First-principles data

Crystal & Symmetry & System & Theory & Remark & Result \\
\hline
missing O atom near the interface of amorphous Hf$_{0.5}$Zr$_{0.5}$O$_{2}$ with amorphous SiO$_{2}$ & - & 2.7 Å into the amorphous Hf0.5Zr0.5O2 from interface 1, total charge +1, reaction: H in the O vacancy → the vacancy + H on a nearby anion & r²SCAN & one path at one site in one model; not checked against measurements & forward barrier 3.10 eV; reverse barrier 0.29 eV; reaction energy (final less initial state) 2.81 eV \\
reaction cyclo[C(CH3)CH2CH2CHCH]* → MeCpH* + H* on Hf/N-terminated HfN(100) & - & MeCpH: 1-methylcyclopentadiene & rev-vdW-DF2 & - & C-H distance in the transition state (breaking bond) 1.83 Å; magnitude of the transition state's imaginary frequency (rigid slab) 701 cm-1; net Bader charge on the adsorbate in the transition state -0.77 e; zero-point correction to the forward barrier -0.17 eV \\
amorphous In-Ga-Zn oxide (In:Ga:Zn = 1:2:1) & - & Zn atom (bonded to 5 O; 3.01 Å from the defect) at interstitial H (charge +1; as a hydroxyl; nearest metals Zn at 2.4 Å, Ga at 2.5 Å, In at 2.7 Å, Zn at 2.8 Å and Zn at 2.9 Å) & HSE06 on r2SCAN geometries & such values missed their lab check; a learned potential made the glass & quadrupole coupling C_Q of ⁶⁷Zn 28.4 MHz \\
beta-gallium sesquioxide & C2/m & ($\mathrm{Cl_{O}}$ + $\mathrm{Ca_{Ga}}$) complex, most stable geometry for each charge state & HSEsol & the supercell may bias an open shell's anisotropy; not checked against measurements & lowest principal value of the elastic dipole (positive if it expands the crystal) (charge +2, Fermi level at the valence band top) 17.7 eV; middle principal value of the elastic dipole (positive if it expands the crystal) (charge +2, Fermi level at the valence band top) 23.7 eV; highest principal value of the elastic dipole (positive if it expands the crystal) (charge +2, Fermi level at the valence band top) 26.7 eV \\
the gas-phase ligand exchange Mo(CH2CHCH2)Cp(CO)2 + GeH4 → MoHCp(CO)2 + GeH3CH2CHCH2 & - & - & transition-state theory with Eckart tunneling on ωB97M-V//ωB97X-D3(BJ) & not checked against measurements & log10 of the reaction probability per collision (100 °C, high-pressure limit) -26.8; log10 of the reaction probability per collision (200 °C, high-pressure limit) -22.0; log10 of the reaction probability per collision (300 °C, high-pressure limit) -18.8; log10 of the reaction probability per collision (400 °C, high-pressure limit) -16.6 \\
clean Ir(111) & - & C atom (in C2H6Al; bonded to 3 H and Al) of the adsorbed product of the step AlHMe2 → AlMe2* + H*, adsorbed at an areal density of 0.98/nm² & RPBE ΔSCF on r2SCAN+rVV10 geometries & its lab check passed, but had no case like this; the product may have lower forms & core-level C 1s binding energy (from the Fermi level, calibrated to one measured line) 283.36 eV \\
clean Ta(110) surface after uptake of 1.1 O atoms/nm² & - & removal of one surface atom as Ta(g), 0.92 nm² slab cell & rev-vdW-DF2//r2SCAN+rVV10 & not checked against measurements; an upper bound & removal energy (at the easiest site found, with any ligands taken from the surface) 9.27 eV \\
Rh (elemental rhodium) & Fm$\bar{3}$m & (111) cleavage through a layer of substitutional Bi on Rh sites, Bi coverage 4.0 atoms nm⁻² or 1 per 4 primitive 1×1 cells, no net cell charge, cleavage through a 2.19 Å interlayer gap & r2SCAN+rVV10 on r2SCAN geometries & not checked against measurements & change in the rigid work of separation per Bi atom (from the pure crystal's) -1.84 eV; peak traction (in rigid separation, estimated at r2SCAN's peak opening) 28.1 GPa; relative change in the peak traction (from the pure crystal's, estimated at r2SCAN's peak opening) -24.3 % \\